Simulation summary

At the optB88-vdW level, a Nb atom occupying a Zr lattice site (NbZr) in ScZrBi [I4/mmm, tetragonal] (1 in 10) (remark: doubtful: it includes the strain energy of another functional's geometry) shows a substitution energy of 0.6 eV.
At the r2SCAN meta-GGA level, a Hf atom occupying a Bi lattice site (HfBi) in Na2InBiI6 [R3, rhombohedral] (1 in 4) shows a substitution energy of -1.1 eV.
According to PBEsol+D3(BJ), a Ga atom occupying a Hg lattice site (GaHg) in Cd2Hg2SeTe3 [P-4m2, tetragonal] (1 in 8) (remark: doubtful: it includes the strain energy of another functional's geometry) has a substitution energy of 0.1 eV.
According to MACE-MPA-0 (machine-learned potential), a Si atom occupying a Ge lattice site (SiGe) (5-fold site) in Ni2ZrGe2 [P4/nmm, tetragonal] (1 in 16) has a substitution energy of -0.6 eV.
At the LAK level, a Ge atom occupying a Si lattice site (GeSi) in HP-clinoenstatite MgSiO3 (1 in 12) (remark: doubtful: it includes the strain energy of another functional's geometry) shows a substitution energy of 3.4 eV.
According to SevenNet-l3i5 (machine-learned potential), Al substituting for Ga (site 3 of 3) in Ca2Cu3ZnGa4 [P-4m2] (1 in 16) has a substitution energy of 0.3 eV.
According to rVV10, a Pt atom occupying a Cu lattice site (PtCu) in chalcopyrite CuAlS2 [I-42d, tetragonal] (1 in 8) (remark: doubtful: it includes the strain energy of another functional's geometry) has a substitution energy of 1.8 eV.
According to r2SCAN meta-GGA, a vanadium atom occupying an Au lattice site in δ-AuSn [P63/mmc, hexagonal] (1 in 16) has a substitution energy of 0.7 eV.
At the HSE06 hybrid DFT level, a N atom occupying an O lattice site (NO) (14-fold site) in Ba3GaO5 [I4/mcm, tetragonal] (1 in 20) (remark: doubtful: it includes the strain energy of another functional's geometry) shows a substitution energy of 5.1 eV.
According to PET-OMat-S (machine-learned potential), a Fe atom occupying a Pt lattice site (FePt) in C15 Laves phase BaPt2 (1 in 16) has a substitution energy of 1.8 eV.
According to SOGGA, a Ta atom occupying a Zr lattice site (TaZr) in HfZrIr4Zn2 [P4/mmm, tetragonal] (1 in 4) (remark: doubtful: it includes the strain energy of another functional's geometry) has a substitution energy of 0.7 eV.
According to HSE06 hybrid DFT, Hg substituting for In in Pd7In [Fm-3m] (1 in 4) has a substitution energy of 1.5 eV.